{"formula": "Zn4GeSiO8", "sg": "I-4, #82", "case": "neutral interstitial Cu (Cu_i), 28-atom cell, chemical potentials of the pure elements", "xc": "LAK", "remark": "doubtful: it includes the strain energy of another functional's geometry", "defect formation enthalpy ΔHf [eV]": 4.4}
{"formula": "ScAlN2", "sg": "P4/mmm, #123", "case": "neutral missing Sc atom (V_Sc), 64-atom cell, chemical potentials of the pure elements", "xc": "LDA", "remark": "doubtful: it includes the strain energy of another functional's geometry", "defect formation enthalpy ΔHf [eV]": 9.4}
{"formula": "SnSiGe2", "sg": "R3m, #160", "case": "neutral Si-on-Ge antisite defect (Si_Ge) (next to 3 Si and 1 Sn), 28-atom cell, chemical potentials of the pure elements", "xc": "PET-OMAD-S (machine-learned potential)", "defect formation enthalpy ΔHf [eV]": 0.1}
{"formula": "Hf2ZrCN2", "sg": "P-3m1", "case": "neutral O interstitial, 24-atom cell, from the pure elements", "xc": "r²SCAN", "defect formation enthalpy ΔHf [eV]": -0.8}
{"formula": "TiNbRu4Al2", "sg": "R-3m, #166", "case": "neutral interstitial B (B_i), 32-atom cell, chemical potentials of the pure elements", "xc": "PBE", "defect formation enthalpy ΔHf [eV]": 1.1}
{"formula": "Si4Ge3C", "sg": "P-43m, #215", "case": "neutral missing C atom (V_C), 64-atom cell, chemical potentials of the pure elements", "xc": "PBEsol", "defect formation enthalpy ΔHf [eV]": 1.2}
{"formula": "Cd2HgZnTe4", "sg": "I-4, #82", "case": "neutral Te-on-Hg antisite defect (Te_Hg), 40-atom cell, chemical potentials of the pure elements", "xc": "MS2", "remark": "doubtful: it includes the strain energy of another functional's geometry", "defect formation enthalpy ΔHf [eV]": 1.5}
{"formula": "GeSi2", "sg": "C2/m", "case": "neutral Si vacancy (site 2 of 4), 36-atom cell, Si-rich", "xc": "PBEsol", "remark": "doubtful: it includes the strain energy of another functional's geometry", "defect formation enthalpy ΔHf [eV]": 2.8}
{"formula": "MgCdTe2", "sg": "R3m, #160", "case": "neutral Mg-on-Cd antisite defect (Mg_Cd), 28-atom cell, chemical potentials of the pure elements", "xc": "PBEsol", "defect formation enthalpy ΔHf [eV]": -0.9}
{"formula": "fluorite-type NbH2", "sg": "Fm-3m", "case": "neutral H vacancy, 48-atom cell, Nb-rich", "xc": "PBEsol", "remark": "doubtful: it includes the strain energy of another functional's geometry", "defect formation enthalpy ΔHf [eV]": 0.0}
{"formula": "Pd", "sg": "Fm-3m", "case": "neutral H interstitial, 27-atom cell, from the pure elements", "xc": "PBEsol", "defect formation enthalpy ΔHf [eV]": -0.3}
{"formula": "Ca2Mg4AsN3", "sg": "Cm, #8", "case": "neutral interstitial Li (Li_i), 50-atom cell, chemical potentials of the pure elements", "xc": "MACE-MPA-0 (machine-learned potential)", "defect formation enthalpy ΔHf [eV]": 0.1}
{"formula": "L10 PdPt", "sg": "P4/mmm, #123", "case": "neutral interstitial O (O_i), supercell size: 32 atoms, chemical potential limit: Pt-rich", "xc": "r²SCAN", "defect formation enthalpy ΔHf [eV]": 1.2}
{"formula": "InGaN2", "sg": "P3m1", "case": "neutral Ga vacancy (site 1 of 3), 36-atom cell, from the pure elements", "xc": "LDA", "remark": "doubtful: it includes the strain energy of another functional's geometry", "defect formation enthalpy ΔHf [eV]": 7.5}
{"formula": "cristobalite-like BPO4", "case": "neutral missing B atom (V_B), 48-atom cell, chemical potentials of the pure elements", "xc": "PBE+D3(BJ)", "remark": "doubtful: it includes the strain energy of another functional's geometry", "defect formation enthalpy ΔHf [eV]": 11.2}
{"formula": "PtSeTe", "sg": "P3m1, #156", "case": "neutral Se-on-Pt antisite defect (Se_Pt), 27-atom cell, chemical potentials of the pure elements", "xc": "r²SCAN", "defect formation enthalpy ΔHf [eV]": 1.9}
{"formula": "BaSrTi2O6", "sg": "I4mm, #107", "case": "neutral missing Ti atom (V_Ti), 30-atom cell, chemical potentials of the pure elements", "xc": "SevenNet-0 (machine-learned potential)", "defect formation enthalpy ΔHf [eV]": 14.0}
{"formula": "SnSi4", "sg": "Cm, #8", "case": "neutral Sn interstitial (Sn_i), supercell size: 30 atoms, chemical potential limit: Si-rich", "xc": "MACE-MPA-0 (machine-learned potential)", "defect formation enthalpy ΔHf [eV]": 2.3}
{"formula": "WMo3N4", "sg": "P-6m2, #187", "case": "neutral missing Mo atom (V_Mo) (site 1 of 2), 32-atom cell, chemical potentials of the pure elements", "xc": "PBEsol", "defect formation enthalpy ΔHf [eV]": 1.3}
{"formula": "SbSBr", "sg": "Pnma, #62", "case": "neutral S-on-Br antisite defect (S_Br), 24-atom cell, chemical potentials of the pure elements", "xc": "LDA", "remark": "doubtful: it includes the strain energy of another functional's geometry", "defect formation enthalpy ΔHf [eV]": 2.1}
{"formula": "β-SiC", "case": "neutral missing C atom (V_C), supercell size: 54 atoms, chemical potential limit: Si-rich", "xc": "PET-OMat-S (machine-learned potential)", "defect formation enthalpy ΔHf [eV]": 3.0}
{"formula": "A15 Nb3Sn", "sg": "Pm-3n, #223", "case": "neutral missing Sn atom (V_Sn), supercell size: 32 atoms, chemical potential limit: Sn-rich", "xc": "r²SCAN", "remark": "doubtful: it includes the strain energy of another functional's geometry", "defect formation enthalpy ΔHf [eV]": 4.6}
{"formula": "CsBC7", "sg": "Amm2, #38", "case": "neutral interstitial O (O_i), 36-atom cell, chemical potentials of the pure elements", "xc": "PBE+D3(BJ)", "remark": "doubtful: it includes the strain energy of another functional's geometry", "defect formation enthalpy ΔHf [eV]": 0.3}
{"formula": "Zr2Al", "sg": "I4/mcm, #140", "case": "neutral interstitial C (C_i), supercell size: 24 atoms, chemical potential limit: Al-rich", "xc": "r2SCAN+SOC", "remark": "doubtful: it includes the strain energy of another functional's geometry", "defect formation enthalpy ΔHf [eV]": -0.6}